First-principles data

Within transition-state theory on RPBE with r²SCAN+rVV10's prefactor, a single Mo adatom on Mo(110) with Si in a quarter of its top layer (remark: not checked against measurements; the added element's arrangement is assumed) is found to have a single-path hopping rate in the most favourable direction at 25 °C of 0.069 s⁻¹, a single-path hopping rate in the most favourable direction at 100 °C of 40 s⁻¹, a single-path hopping rate in the most favourable direction at 250 °C of 56000 s⁻¹ and a single-path hopping rate in the most favourable direction at 400 °C of 3.1e+06 s⁻¹.
Within transition-state theory on r²SCAN+rVV10, a single W adatom on a pseudomorphic Mo bilayer on W(110) (remark: not checked against measurements; the added element's arrangement is assumed) is found to have a single-path hopping rate in the most favourable direction at 25 °C of 0.48 s⁻¹, a single-path hopping rate in the most favourable direction at 100 °C of 160 s⁻¹, a single-path hopping rate in the most favourable direction at 250 °C of 120000 s⁻¹ and a single-path hopping rate in the most favourable direction at 400 °C of 4.6e+06 s⁻¹.